Calculated properties

Cu3Bi [P63/mmc] by DFT (PBEsol) → mean density of states in a window of roughly ±0.2 eV centred on EF 0.305 states/eV per atom
CuO (copper(II) oxide) [Cmce], +0.75% shear strain between [010] and [100] by r2SCAN+rVV10 → mean density of states in a window of roughly ±0.2 eV centred on EF 0.647 states/eV per atom, energy relative to the unstrained structure 0.114 meV atom⁻¹, τ_shear 0.135 GPa
Hf3SSeTe4 [P3m1] by vdW-DF-cx → mean density of states in a window of roughly ±0.2 eV centred on EF 0.200 states/eV per atom
HgGeSe [P3m1] by mBEEF → mean density of states in a window of roughly ±0.2 eV centred on EF 0.127 states/eV per atom
ScIr2Ga [Fm-3m] by MS2 → mean density of states in a window of roughly ±0.2 eV centred on EF 0.098 states/eV per atom
Cr4Mo3 [C2/m], on the lattice of Ti4Mo3 by DFT-LDA → mean density of states in a window of roughly ±0.2 eV centred on EF 0.955 states/eV per atom
FeGaZn [Pmmm] by PBEsol+SOC → mean density of states in a window of roughly ±0.2 eV centred on EF 0.506 states/eV per atom, largest local spin magnetic moment μ_spin 1.136 μ_B, largest orbital moment magnitude on any atom 0.033 μ_B
CoPtPd2Si5 [P3m1], -3% uniaxial strain along [0001] by DFT (PBEsol) → mean density of states in a window of roughly ±0.2 eV centred on EF 0.433 states/eV per atom, energy relative to the unstrained structure 3.688 meV atom⁻¹, uniaxial stress σ (positive in tension) -2.223 GPa
GePb8C [R3m] by MS2 → mean density of states in a window of roughly ±0.2 eV centred on EF 0.347 states/eV per atom
Sc2Si3 [Immm] by r2SCAN meta-GGA → mean density of states in a window of roughly ±0.2 eV centred on EF 0.232 states/eV per atom
Fe4IrRhSi2 [P-4m2] by DFT-LDA → mean density of states in a window of roughly ±0.2 eV centred on EF 0.583 states/eV per atom, DOS spin polarization near EF -30.30 %, largest local spin magnetic moment μ_spin 2.693 μ_B, μ_orb of the most magnetic element 0.044 μ_B
bcc metallic lead by WC → mean density of states in a window of roughly ±0.2 eV centred on EF 0.575 states/eV per atom, mean carrier speed at the Fermi energy 13.45 10⁵ m/s
LaLuAsBi [R3m], on the lattice of LaLuSbBi by rSCAN → mean density of states in a window of roughly ±0.2 eV centred on EF 0.101 states/eV per atom
Ti2W7 [P-3m1], +3.6% uniaxial strain along [1-100] by MS0 → mean density of states in a window of roughly ±0.2 eV centred on EF 0.641 states/eV per atom
Nb4W [I4/m] by HSE06 hybrid DFT → mean density of states in a window of roughly ±0.2 eV centred on EF 1.007 states/eV per atom
YAu2Sn2 [P4/nmm] by HSEsol → mean density of states in a window of roughly ±0.2 eV centred on EF 0.238 states/eV per atom
NbW2S5Te [Cm], -1% biaxial strain in the (010) plane by r2SCAN+D3(BJ) → mean density of states in a window of roughly ±0.2 eV centred on EF 0.335 states/eV per atom, energy relative to the unstrained structure 1.800 meV atom⁻¹, average in-plane stress (σxx + σyy)/2 (tensile > 0) -1.337 GPa
CsCl-type cobalt monosilicide [Pm-3m], +1.6% uniaxial strain along [001] by DFT-LDA → mean density of states in a window of roughly ±0.2 eV centred on EF 0.948 states/eV per atom, mean carrier speed at the Fermi energy 2.667 10⁵ m/s, DOS spin polarization near EF -37.47 %, largest local spin magnetic moment μ_spin 0.316 μ_B
NbNiNO [P4/nmm] by BEEF-vdW → mean density of states in a window of roughly ±0.2 eV centred on EF 0.525 states/eV per atom
Eu2Pd2Ag [C2/c] by HSE06 hybrid DFT → mean density of states in a window of roughly ±0.2 eV centred on EF 0.282 states/eV per atom, DOS spin polarization near EF 21.83 %, largest local spin magnetic moment μ_spin 6.979 μ_B
Ru3RhNiAl5 [P4mm] by DFT (PBEsol) (remark: doubtful) → mean density of states in a window of roughly ±0.2 eV centred on EF 0.506 states/eV per atom
ordered Nb3In0.5Ga0.5 [Pm-3], -1.2% uniaxial strain along [111] by r2SCAN meta-GGA (remark: doubtful: the cells may differ in a second way, such as a distortion that only some of them made, so their differences needn't come from the stated change) → mean density of states in a window of roughly ±0.2 eV centred on EF 1.300 states/eV per atom, energy relative to the unstrained structure 0.063 meV atom⁻¹
TiPt2SSe5 [P3m1], +3% biaxial strain in the (0001) plane, other dimensions held by v2-sregTM (remark: doubtful: the average over energy may be far from the value at the Fermi level itself, and can even change the other way) → mean density of states in a window of roughly ±0.2 eV centred on EF 0.186 states/eV per atom
V4Ni [Fmmm], at 12 GPa by DFT (PBEsol) → mean density of states in a window of roughly ±0.2 eV centred on EF 1.298 states/eV per atom, polycrystalline shear modulus in the Voigt-Reuss-Hill approximation 63.81 GPa, Young's modulus (Voigt–Reuss–Hill average) 176.5 GPa, ν_VRH 0.383, longitudinal wave speed cL in a polycrystal 6.728 km s⁻¹, shear sound speed (polycrystalline) 2.927 km s⁻¹